Computed values

tetragonal Cd2 Ge1 Te4 (space group #82) by MPB, on r2SCAN+rVV10 with the gap of HSE06 → lower wavelength bound of a waveguide's anomalous-dispersion regime 1105 nm
rhombohedral C3 In2 N6 (space group #167) by MPB, on r2SCAN with the gap of HSE06 → lower wavelength bound of a waveguide's anomalous-dispersion regime 716 nm
NaTaN2 (space group R-3m) by MPB, on r2SCAN+rVV10 with the gap of HSE06 → lower wavelength bound of a waveguide's anomalous-dispersion regime 708 nm
pyrochlore Y2Ti2O7 (space group #227), gap: G0W0 by MPB, on r2SCAN with the gap of G0W0 from r2SCAN → lower wavelength bound of a waveguide's anomalous-dispersion regime 611 nm
Cu2ZnSiSe4 (space group Pmn21) by MPB, on r2SCAN+rVV10 with the gap of HSE06 → lower wavelength bound of a waveguide's anomalous-dispersion regime 836 nm
ilmenite-type LiAsO3 (space group #148) by MPB, on r2SCAN with the gap of HSE06 → lower wavelength bound of a waveguide's anomalous-dispersion regime 532 nm
orthorhombic O7 Ta1 Y3 (space group #20) by MPB, on r2SCAN with the gap of HSE06 → lower wavelength bound of a waveguide's anomalous-dispersion regime 573 nm
orthorhombic Bi1 Ga1 O3 (space group #54), gap: own by MPB, on r2SCAN → lower wavelength bound of a waveguide's anomalous-dispersion regime 740 nm
Ba4Zr3TiO12 (space group P4/mmm) by MPB, on r2SCAN with the gap of HSE06 → lower wavelength bound of a waveguide's anomalous-dispersion regime 625 nm
monoclinic Mo1 N3 Y1 (space group #15) by MPB, on r2SCAN with the gap of HSE06 → lower wavelength bound of a waveguide's anomalous-dispersion regime 699 nm
rhombohedral Al1 S1 (space group #160) by MPB, on r2SCAN with the gap of HSE06 → lower wavelength bound of a waveguide's anomalous-dispersion regime 774 nm
cubic KTaO3 by MPB, on r2SCAN with the gap of HSE06 → lower wavelength bound of a waveguide's anomalous-dispersion regime 693 nm